Computed values

crystal	system	method	remark	result
one extra H2O molecule (intact or dissociated into two OH groups) in amorphous In-Ga-Zn-O (In:Ga:Zn = 3:1:2)	at a site beside a void where it rests at charge 0 as two hydroxyls, with O bonded to In at 2.19 Å, In at 2.21 Å, In at 2.27 Å, and O bonded to Zn at 2.03 Å, In at 2.10 Å, Fermi level at the conduction band minimum, against water vapour	HSE06	a learned potential made the glass; not checked against measurements, and a related check on crystals missed; without dispersion; one site in one model; includes a lasting rearrangement of the glass	formation energy in charge state 0 -1.19 eV
polar orthorhombic (Pca21) ZrO2 with In on 6.25% of the cation sites and compensating vacancies on 1.56% of the O sites	(001) film at -2% biaxial strain, one quasi-random Zr30In2O63 cell, single domain, axis 1 the long one and 3 along the polarization as counted from fluorite	r²SCAN+rVV10	not checked against measurements	piezoelectric coefficient e31 -0.68 C m⁻²; piezoelectric coefficient e32 -1.72 C m⁻²; piezoelectric coefficient e15 0.03 C m⁻²; piezoelectric coefficient e24 0.82 C m⁻²
amorphous Ga2O3	O atom (bonded to 3 Ga; 2.66 Å from the defect) at an O vacancy (charge 0; the missing O was bonded to 4 Ga; nearest metals Ga at 1.5 Å, Ga at 1.8 Å, Ga at 2.3 Å, Ga at 2.3 Å and Ga at 3.4 Å)	HSE06 on r²SCAN geometries	such values missed their lab check; a learned potential made the glass	C_Q(¹⁷O) -4.16 MHz
adsorbate-free InP(110)	neutral Zn atom on In's site, 1.47 nm² cell	r²SCAN+rVV10	this method missed its lab check; may include the trapping of the dopant's carrier	ΔE_seg from layer 6 to the surface layer, negative when the atom prefers the surface layer -0.23 eV; segregation energy from the sixth atomic layer to the second atomic layer, negative if favourable -0.01 eV; ΔE_seg(L6→L3), negative for favourable segregation -0.03 eV; E(layer 4) − E(layer 6) -0.02 eV
a-InGaZnO4 model prepared by cooling at 3 K/ps	O atom (neighbours Ga at 1.89 Å (which has 5 O), Ga at 2.04 Å (5 O), Zn at 2.10 Å (4 O), In at 2.23 Å (6 O)), defect-free, quenched sample 3, 1 eV broadening, energy scale calibrated to ZnO's measured peak	LAK with a full core hole on r²SCAN geometries	such values missed their lab check; a learned potential made the glass	leading-edge position of the O K-edge XAS at σ_abs = 0.25 Mb 532.40 eV; center of gravity of the O K-edge absorption from 528 to 548 eV 538.64 eV; O K-edge NEXAFS peak position (1st of 2) 534.0 eV; energy position of oxygen K-edge XANES peak 2 of 2 537.4 eV
4-layer stack of InSe in AbbA CaaC BccB CbbC stacking	sites lettered from the bottom, anions in capitals	HSE06 on r²SCAN+rVV10 geometries	not checked against measurements	average electrostatic potential at the atoms of layer 2 relative to those of layer 1 (layers numbered from the bottom) 13.2 mV; average electrostatic potential at the atoms of layer 3 relative to those of layer 2 (layers numbered from the bottom) -0.7 mV; average electrostatic potential at the atoms of layer 4 relative to those of layer 3 (layers numbered from the bottom) -14.1 mV
the reaction O2* → 2 O* on Ru(10-15) precovered with 5.9 C2H5 per nm²	1.35 nm² cell	rev-vdW-DF2	the layer has a lower arrangement that the search missed; the layer rearranges into a higher form than its reference, and a lower one may exist; the search may have missed a lower arrangement of the layer	length of the breaking O-O bond at the TS 1.58 Å; transition-state imaginary-mode wavenumber with immobile slab atoms, sign dropped 506 cm^-1; net Bader charge of the adsorbate at the transition state -0.97 e; ZPE correction to the forward barrier -0.03 eV
amorphous In-Ga-Zn oxide (In:Ga:Zn = 5:1:6)	Zn atom (bonded to 4 O; 3.79 Å from the defect) at interstitial H (charge -1; as a hydroxyl; nearest metals In at 2.6 Å, In at 2.7 Å, In at 2.7 Å, Zn at 2.8 Å and Ga at 2.9 Å)	HSE06 on r²SCAN geometries	such values missed their lab check; a learned potential made the glass; metals trap two of the electrons, and in HSE06 such forms are almost never as stable as charge +1; includes a lasting rearrangement of the glass; the sign means little, as η is near 1	⁶⁷Zn quadrupolar coupling constant C_Q -15.2 MHz
B-substituted wurtzite Al0.67Sc0.33N (4.17% cation-site substitution)	stress-free, one quasi-random Al30Sc16B2N48 cell	r²SCAN+rVV10	-	volume/cation 22.68 Å³; axial ratio 1.507; average internal structural parameter u 0.3979
titanium on the Al sublattice at the Σ3 (112)[1-10] symmetric tilt grain boundary in RuAl with the CsCl structure	2.29 solute atoms per nm²	r²SCAN + Landauer transport	this method missed its lab check on pure metals' clean boundaries; may not be converged	increase in resistance-area product over the clean boundary 0.019 fΩ m²; Sharvin-corrected specific resistance 0.674 fΩ m²; mean electron reflection probability 48.0 %; Landauer–Büttiker conductance per unit area 0.7114 ×10¹⁵ S/m²
Si substituting for Al at the Σ9 (221)[1-10] symmetric tilt grain boundary in CsCl-type NiAl	1.35 solute atoms per nm²	r2SCAN	a lower structure may exist	smallest distance between an silicon atom and any nickel atom 2.26 Å; smallest distance between an silicon atom and any aluminum atom 2.60 Å; net atomic charge of the Si solute from Bader analysis -0.09 e; solute-induced expansion normal to the boundary (relative to the clean boundary) -0.02 Å
bare monoclinic WO3(001) substrate	ordered monolayer of the sulfonic acid C4H10O3S (R-SO3H → RSO3* + H*, R = butyl, H* on a surface anion)	BEEF-vdW on rev-vdW-DF2 geometries	not checked against measurements; a small difference, which magnifies errors; at one density or more, protons moved, so the layer isn't quite the equation's product	differential reaction energy per molecule from 1.84 to 3.69 molecules/nm² (negative = favorable) -0.9 eV